Computed values

## baddeleyite-type HfO₂, interstitial N (Nᵢ), charge +2, spin 1/2, about C1 symmetry, nucleus: Hf with 7 O at 2.02 to 2.24 Å and 1 N at 2.59 Å, 2.59 Å from the atom with the most spin
PBEsol on HSE06 geometries results
remark: the isotropic part lacks core polarization
isotropic ¹⁷⁷Hf hyperfine coupling a: 15.7 MHz
axial ¹⁷⁷Hf hyperfine coupling b (A∥ = a + 2b): 1.00 MHz